{"compound": "ordered W0.5Mo0.5S1.5Se0.5", "system": "two-dimensional (2D) nanosheet", "method": "DFT-PBEsol", "remark": "doubtful", "ionization potential [eV]": 5.47}
{"compound": "InSrN", "space_group": "P4/nmm", "system": "(100) slab, thickness t = 5.8 Å", "method": "r²SCAN+D3(BJ)-ATM", "ionization potential [eV]": 3.54}
{"compound": "R-niobium pentoxide", "space_group": "C2/m", "system": "(010) slab, thickness t = 9.6 Å", "method": "HSE03", "ionization potential [eV]": 7.19, "observed": "Nb2O5 (phase not stated): ionisation energy 7.79 eV"}
{"compound": "Zr4SnSe10", "system": "sheet", "method": "DFT-PBEsol", "ionization potential [eV]": 5.65}
{"compound": "ordered CaSe0.8Te0.2", "space_group": "I4/m", "system": "(001) slab, thickness t = 6.0 Å", "method": "PBEsol+D3", "ionization potential [eV]": 4.79}
{"compound": "CdPb2SeTe2", "space_group": "Imm2", "system": "(010) slab, thickness t = 12.4 Å", "method": "hybrid DFT (HSE06)", "ionization potential [eV]": 4.62}
{"compound": "IrBaP", "space_group": "Cmce", "system": "(001) slab, thickness t = 3.8 Å", "method": "r²SCAN+SOC", "ionization potential [eV]": 4.38}
{"compound": "strontium sulfite", "space_group": "P2_1/m", "system": "(010) slab, thickness t = 10.5 Å", "method": "rVV10", "ionization potential [eV]": 5.94}
{"compound": "K4ThO4", "space_group": "C2/m", "system": "(010) surface, 3.7 Å film", "method": "hybrid DFT (HSE06)", "ionization potential [eV]": 3.22}
{"compound": "PtK2H4", "space_group": "P4_2/mnm", "system": "(100) slab, thickness t = 13.9 Å", "method": "HISS", "ionization potential [eV]": 5.85}
{"compound": "InAl3N4", "space_group": "R3m", "system": "(11-20) surface, 8.0 Å film", "method": "hybrid DFT (HSE06)", "ionization potential [eV]": 5.83}
{"compound": "ordered Sn0.8Ge0.2Te", "space_group": "I4", "system": "(110) slab, thickness t = 13.9 Å", "method": "hybrid DFT (HSE06)", "ionization potential [eV]": 4.64}
{"compound": "H3CdSI3", "space_group": "P1", "system": "two-dimensional (2D) nanosheet, 4-layer", "method": "DFT (LDA)", "remark": "doubtful", "ionization potential [eV]": 4.97}
{"compound": "Zn2CaRb2S4", "space_group": "C2/m", "system": "(010) slab, thickness t = 7.9 Å", "method": "mBEEF", "ionization potential [eV]": 4.64}
{"compound": "CdLiPSe4", "space_group": "I-4", "system": "(100) slab, thickness t = 12.4 Å", "method": "MGGAC", "ionization potential [eV]": 6.56}
{"compound": "ZrSHCl", "space_group": "R3m", "system": "sheet, 1 layer", "method": "rev-vdW-DF2", "remark": "doubtful", "ionization potential [eV]": 6.92}
{"compound": "RbK2NbO4", "space_group": "I-42m", "system": "(100) surface, 11.8 Å film", "method": "hybrid DFT (HSE06)", "ionization potential [eV]": 5.93}
{"compound": "Rh2O3(II)-type gallium oxide", "system": "(100) slab, thickness t = 7.4 Å", "method": "HISS", "ionization potential [eV]": 8.07}
{"compound": "half-Heusler CdNaAs", "system": "(110) slab, thickness t = 13.8 Å", "method": "DFT (r2SCAN)", "ionization potential [eV]": 3.73}
{"compound": "ZrBrCl", "system": "two-dimensional (2D) nanosheet", "method": "DFT (r2SCAN)", "remark": "doubtful", "ionization potential [eV]": 4.21}
{"compound": "ZrRb2Cl4Br2", "space_group": "I4/m", "system": "(101) slab, thickness t = 17.9 Å", "method": "HSE12", "ionization potential [eV]": 7.86}
{"compound": "RbBi2Br7", "space_group": "P-1", "system": "(100) surface, 14.7 Å film", "method": "hybrid DFT (HSE06)", "ionization potential [eV]": 7.17}
{"compound": "TlHfS2F", "space_group": "P21/m", "system": "(010) surface, 3.6 Å film", "method": "hybrid DFT (HSE06)", "ionization potential [eV]": 6.63}
{"compound": "ordered PtS0.25SeTe0.75", "space_group": "Pm", "system": "two-dimensional (2D) nanosheet, layer number N = 1", "method": "rVV10", "remark": "doubtful", "ionization potential [eV]": 4.79}
{"compound": "NbPo2H", "space_group": "R3m", "system": "two-dimensional (2D) nanosheet, layer number N = 1", "method": "rev-vdW-DF2", "ionization potential [eV]": 4.42}
{"compound": "Sn3CdSe4", "space_group": "R-3m", "system": "(10-10) slab, thickness t = 4.8 Å", "method": "hybrid DFT (HSE06)", "remark": "doubtful: the cells may differ in a second way, such as a distortion that only some of them made, so their differences needn't come from the stated change", "ionization potential [eV]": 4.61}
{"compound": "palladium phosphide sulfide", "space_group": "Pbcn", "system": "two-dimensional (2D) nanosheet, 2-layer", "method": "HSE06+D3", "ionization potential [eV]": 6.35}
{"compound": "Li4SSe", "space_group": "P4/mmm", "system": "(101) surface, 10.0 Å film", "method": "DFT-PBEsol", "ionization potential [eV]": 4.55}
{"compound": "Cu2TlKCl4", "space_group": "I222", "system": "(010) slab, thickness t = 14.7 Å", "method": "hybrid DFT (HSE06)", "ionization potential [eV]": 6.84}
{"compound": "Pb2SnSSe2", "space_group": "Imm2", "system": "(010) surface, 12.0 Å film", "method": "DFT (r2SCAN)", "ionization potential [eV]": 4.51}
{"compound": "Al6PAs5", "space_group": "Cm", "system": "(010) slab, thickness t = 6.0 Å", "method": "hybrid DFT (HSE06)", "ionization potential [eV]": 5.89}
{"compound": "ordered GaAs0.4Sb0.6", "space_group": "I-4m2", "system": "(100) slab, thickness t = 6.3 Å", "method": "DFT (r2SCAN)", "ionization potential [eV]": 4.80}